Computed values

| Formula | Space group | Case | Functional | Remark | Result |
|---|---|---|---|---|---|
| alpha-aluminum oxide | - | point defect Agᵢ, lowest-energy configuration for each charge state | DD-r2SCAN | the same atoms are lower as another defect; not checked against measurements | relaxation volume for q = +1, EF at the VBM 18.0 Å^3; charge-state +1 relaxation volume, Fermi level pinned to the conduction band edge 26.1 Å^3; gradient of formation energy against tensile biaxial strain, (001) plane, charge +1, p-type limit (EF at VBM) -288 meV/%; strain derivative of the defect formation energy under uniaxial tension along [100], charge state +1, Fermi level at the VBM -102 meV/% |
| HZO | Pc, No. 7 | (V(O)–Y(Hf)) defect complex, chemically ordered alloy, most stable configuration at every charge state | DD-r2SCAN | not checked against measurements | V_rel (q = 0) 4.6 Å^3 |
| 3C-SiC | F-43m | Au on Si's site, in its lowest form at each charge | DFT-HSE06 | the spin is unsure; not checked against measurements | relaxation volume for q = +1, EF at the VBM 7.9 Å^3; charge-state +1 relaxation volume, Fermi level pinned to the conduction band edge 7.5 Å^3; gradient of formation energy against tensile biaxial strain, (001) plane, charge +1, p-type limit (EF at VBM) -152 meV/%; strain derivative of the defect formation energy for uniaxial stress along [110] (tensile strain positive), charge state +1, EF at the VBM, minimum over defect orientations -104 meV/%; max. dE_f/dε over orientations (uniaxial stress ∥ [110], tensile ε > 0, q = +1, EF = E_VBM) -57 meV/% |